Calculated properties

Q: What does MS-PBEl give for La5P4Sb (space group Immm) (on the lattice of La5As4Sb)?
A: The density of states within about 0.2 eV of the Fermi energy is 0.061 states/eV per atom.

Task: estimate the HSE06 hybrid DFT result for Fe5Ga4Si (space group P4/mmm).
Answer: density of states within about 0.2 eV of the Fermi energy 0.351 states/eV per atom, spin polarization near the Fermi level -32.13 % and maximum local spin moment 2.728 μB

Task: estimate the r2SCAN meta-GGA result for Au₅Rh₃ (space group I4̄m2).
Answer: density of states within about 0.2 eV of the Fermi energy 1.068 states/eV per atom

Task: estimate the BLYP result for ordered LaIr₂Ge₀.₅Si₁.₅ (space group P4̄m2) (remark: doubtful).
Answer: density of states within about 0.2 eV of the Fermi energy 0.573 states/eV per atom

Q: What does r2SCAN-L give for ZrHf₂N₂ (space group R3m) (pressure: 10 GPa)?
A: The density of states within about 0.2 eV of the Fermi energy is 0.323 states/eV per atom.

Task: estimate the r2SCAN+SOC result for Nb2V3Mo (space group R-3m) (-1% biaxial strain in the (0001) plane) (remark: doubtful: the average over energy may be far from the value at the Fermi level itself, and can even change the other way).
Answer: density of states within about 0.2 eV of the Fermi energy 0.676 states/eV per atom

Task: estimate the r2SCAN meta-GGA result for Si4CSn3 (space group R3m) (at 1 GPa).
Answer: density of states within about 0.2 eV of the Fermi energy 0.139 states/eV per atom

Q: What does PBEsol+D3(BJ) give for InCa₂ (space group Cmcm) (pressure: 3 GPa)?
A: The density of states within about 0.2 eV of the Fermi energy is 0.734 states/eV per atom.

Q: What does DFT-LDA give for CuCo (space group Pm3̄m)?
A: The density of states within about 0.2 eV of the Fermi energy is 0.881 states/eV per atom, the mean carrier speed at the Fermi energy is 3.208 10⁵ m/s, the spin polarization near the Fermi level is -72.32 % and the maximum local spin moment is 1.373 μB.

Q: What does DFT-LDA give for BiNiAu₆ (space group P4/mmm) (fixed Pd₆NiBi cell)?
A: The density of states within about 0.2 eV of the Fermi energy is 0.355 states/eV per atom.

Task: estimate the HSE06 hybrid DFT result for VSiC2 (space group R3m).
Answer: density of states within about 0.2 eV of the Fermi energy 0.307 states/eV per atom and mean carrier speed at the Fermi energy 4.006 10⁵ m/s

Task: estimate the r2SCAN meta-GGA result for CuPt₄Ir₃ (space group P4/mmm) (fixed Co₃Pt₄Cu cell).
Answer: density of states within about 0.2 eV of the Fermi energy 1.160 states/eV per atom, isotropic shear modulus μ (Hill approximation) 154.8 GPa, modulus of elasticity (Hill average) 414.0 GPa, C11 618.3 GPa, C12 305.4 GPa and C13 358.9 GPa

Q: What does DFT (PBEsol) give for Co₄Rh (space group I4/m) (remark: doubtful)?
A: The density of states within about 0.2 eV of the Fermi energy is 1.311 states/eV per atom and the spin polarization near the Fermi level is -50.49 %.

Task: estimate the HSE06 hybrid DFT result for MnPd3 (space group P63/mmc).
Answer: density of states within about 0.2 eV of the Fermi energy 0.518 states/eV per atom, C11 156.0 GPa, C12 177.8 GPa, C13 103.0 GPa, C33 233.1 GPa and C44 35.18 GPa

Q: What does HSE06 hybrid DFT give for Hf3Rh (space group Pm-3n)?
A: The density of states within about 0.2 eV of the Fermi energy is 0.742 states/eV per atom.

Q: What does HSE06 hybrid DFT give for Ir₂U (space group Fd3̄m)?
A: The density of states within about 0.2 eV of the Fermi energy is 0.759 states/eV per atom, the spin polarization near the Fermi level is -9.36 % and the maximum local spin moment is 1.802 μB.

Q: What does HSE06 hybrid DFT give for InWO₄ (space group Cmmm) (ε_[010] = +2%, uniaxial) (remark: doubtful: the k-mesh, or the interpolation on it, may be too coarse)?
A: The density of states within about 0.2 eV of the Fermi energy is 0.055 states/eV per atom.

Q: What does DFT (PBEsol) give for AgCu₂ (space group P6₃/mmc)?
A: The density of states within about 0.2 eV of the Fermi energy is 0.278 states/eV per atom.

Q: What does r2SCAN meta-GGA give for Ti₂YGe₄ (space group Immm) (fixed YSc₂Ge₄ cell)?
A: The density of states within about 0.2 eV of the Fermi energy is 0.615 states/eV per atom.

Task: estimate the DFT (PBEsol) result for Ga₄AlLi₃La₂ (space group P4̄m2).
Answer: density of states within about 0.2 eV of the Fermi energy 0.615 states/eV per atom

Task: estimate the DFT (PBEsol) result for Mn3Pt7 (space group C2/m) (-3% uniaxial strain along [010]).
Answer: density of states within about 0.2 eV of the Fermi energy 0.851 states/eV per atom, spin polarization near the Fermi level 35.91 %, maximum local spin moment 3.702 μB, ΔE vs. the undeformed cell 6.592 meV/atom and uniaxial stress (+ tensile, − compressive) -4.740 GPa

Q: What does DFT-LDA give for V₅W₄Nb (space group P4/mmm) (fixed NbW₄Mo₅ cell)?
A: The density of states within about 0.2 eV of the Fermi energy is 1.065 states/eV per atom.

Q: What does AM05 give for In₂Pd₄LuMg (space group R3̄m) (ε_[0001] = +0.75%, uniaxial)?
A: The density of states within about 0.2 eV of the Fermi energy is 0.369 states/eV per atom.

Q: What does r2SCAN meta-GGA give for Rh3IrAl4 (space group P4/mmm) (+2% biaxial strain in the (110) plane, other dimensions held)?
A: The density of states within about 0.2 eV of the Fermi energy is 0.303 states/eV per atom, the ΔE vs. the undeformed cell is 16.30 meV/atom and the average in-plane stress (tensile positive) is 9.363 GPa.

Q: What does PBEsol+SOC give for Rh₃Cr₂ (space group I4/mmm)?
A: The density of states within about 0.2 eV of the Fermi energy is 1.428 states/eV per atom, the maximum local spin moment is 1.836 μB and the highest atom-resolved orbital moment mL in absolute value is 0.023 μB.

Q: What does HSE06 hybrid DFT give for WTa₃ (space group Immm) ([100], [010] shear strain component = +3.6%)?
A: The density of states within about 0.2 eV of the Fermi energy is 0.748 states/eV per atom, the mean carrier speed at the Fermi energy is 5.647 10⁵ m/s, the ΔE vs. the undeformed cell is 4.662 meV/atom and the stress in shear is 2.306 GPa.

Task: estimate the DFT (PBEsol) result for Ru₅Cu₃Ni (space group Imm2) (biaxial ε∥ = +1%, (001) plane).
Answer: density of states within about 0.2 eV of the Fermi energy 0.960 states/eV per atom, ΔE vs. the undeformed cell 3.419 meV/atom and average in-plane stress (tensile positive) 4.445 GPa

Q: What does r2SCAN+SOC give for Rh₃Cr (space group Pm3̄m) (ε_[111] = +3.6%, uniaxial)?
A: The density of states within about 0.2 eV of the Fermi energy is 1.038 states/eV per atom, the maximum local spin moment is 2.987 μB and the highest atom-resolved orbital moment mL in absolute value is 0.039 μB.

Task: estimate the r2SCAN+SOC result for Pd₈Mo (space group I4/mmm) (+1.5% (001) biaxial strain, out-of-plane dimension fixed) (remark: doubtful: the average over energy may be far from the value at the Fermi level itself, and can even change the other way).
Answer: density of states within about 0.2 eV of the Fermi energy 0.815 states/eV per atom

Task: estimate the HSE06 hybrid DFT result for scandium diboride (space group C2/m) (fixed ScC₂ cell).
Answer: density of states within about 0.2 eV of the Fermi energy 0.294 states/eV per atom

Task: estimate the DFT (PBEsol) result for Ga₄Ru₅Mn (space group P4/mmm) (fixed MnCo₅Ga₄ cell).
Answer: density of states within about 0.2 eV of the Fermi energy 0.647 states/eV per atom, spin polarization near the Fermi level 20.61 %, isotropic shear modulus μ (Hill approximation) 174.8 GPa, modulus of elasticity (Hill average) 463.8 GPa, C11 590.7 GPa and C12 377.2 GPa

Task: estimate the rMS-RPBEl result for Cd₂PbSe₂Te (space group P3m1) (fixed PbMg₂Se₂Te cell).
Answer: density of states within about 0.2 eV of the Fermi energy 0.075 states/eV per atom